InPt₂Zn in Pmm2 by DFT-HSE06 → lowest optical phonon frequency at Γ (imaginary shown as negative) 43.10 1/cm
Ga₂K₂S₃Te in P3m1, under 1 GPa pressure by rVV10 → lowest optical phonon frequency at Γ (imaginary shown as negative) -491.6 1/cm
Br₆CoPt in R3̄ by DFT-HSE06 → lowest optical phonon frequency at Γ (imaginary shown as negative) 64.14 1/cm
GeHfO₈Ti₂ in Immm by DFT-r2SCAN → lowest optical phonon frequency at Γ (imaginary shown as negative) 31.92 1/cm
GaRu₃Sc₂ in Cmmm by HSE12s → lowest optical phonon frequency at Γ (imaginary shown as negative) 120.8 1/cm
Co₂IrNb in P4/mmm, +1.6% equibiaxial strain in (110) by DFT-r2SCAN → lowest optical phonon frequency at Γ (imaginary shown as negative) 141.2 1/cm, electron-phonon coupling constant λ 0.220, electronic MFP λe (T = 300 K) 12.06 nm
Ge₄Si₃Sn in P3m1, under 0.5 GPa pressure by DFT-r2SCAN → lowest optical phonon frequency at Γ (imaginary shown as negative) 48.85 1/cm
SbSe in P-3m1 by optPBE-vdW → lowest optical phonon frequency at Γ (imaginary shown as negative) 16.42 1/cm
N₄Sc₃Ta in Cmmm by DFT-PBEsol → lowest optical phonon frequency at Γ (imaginary shown as negative) 166.9 1/cm, electron-phonon coupling constant λ 0.498, electronic MFP λe (T = 300 K) 8.550 nm
LaZnSi in P-6m2 by DFT-PBEsol → lowest optical phonon frequency at Γ (imaginary shown as negative) 115.2 1/cm
F₂O₆P₂Te in P3̄, -0.5% equibiaxial strain in (0001) by r²SCAN+D3(BJ) → lowest optical phonon frequency at Γ (imaginary shown as negative) -39.27 1/cm
PbSc2S4 in R-3m by rev-vdW-DF2 → lowest optical phonon frequency at Γ (imaginary shown as negative) 63.87 1/cm